Computed values

Within r²SCAN+rVV10, tetragonal Bi2 Cu1 Sr1 (P4/nmm, no. 129) is found to have a distance between the nearest copper and bismuth atoms of 2.71 Å, a shortest Bi–Bi distance of 3.24 Å and a distance between the nearest strontium and copper atoms of 3.40 Å. tetragonal Cs1 F8 Re1 (P4/nmm, no. 129) was studied in r²SCAN, where its distance between the nearest rhenium and fluorine atoms equals 1.89 Å and its distance between the nearest cesium and fluorine atoms equals 3.16 Å.